DFT results

the aqueous oxidation of the Ge-Si bond of Ge(SiH3)2(OH)-SiH3 (a cluster model of SiGe) by H2O2 (3 further explicit waters, etchant at 1 mol/L, an alternative to the lowest path found, multistep oxidation) was studied in ωB97M-V/SMD//B3LYP-D4 (remark: this method missed its lab check; rough, as a constrained structure stands in for a saddle; ωB97M-V's barriers for Ge and SiGe are far above those from measured etch rates), where its activation free energy at 25 °C (largest rise from the reactants or any earlier minimum) equals 85.6 kJ/mol.